DFT results

TiCoNi2 (space group P4/mmm), on the lattice of TiNi2Pd
functional: PBEsol
net spin moment: 0.2 μB/atom

HfMg2GeO6 (space group No. 146), +2.4% uniaxial strain along [0001]
functional: SCAN
CBM effective mass: 0.47 mₑ

Ti4Mo (space group I4/m)
functional: WC
density of electronic states g(E) within roughly 0.2 eV on either side of the Fermi level: 1.581 states/eV per atom

Co2HfP2 (space group No. 139)
functional: WC
calculated VBM–CBM gap: 0.0 eV

W2Cd3N6 (space group No. 139)
functional: PET-MAD-S 1.6 (machine-learned potential)
minimum optical phonon frequency ω_min at the Γ point (imaginary modes negative): -182.6 cm-1

MgB4 (space group Pnma), +2.4% biaxial strain in the (001) plane
functional: mBJ
calculated smallest direct gap: 0.696 eV

FeKF6 (space group No. 148), on the lattice of KOsF6
functional: DD-r2SCANH
calculated VBM–CBM gap: 5.2 eV

molybdenum(IV) sulfide (space group No. 187)
functional: HSE06+BSE
optical transition energy (median): 3.934 eV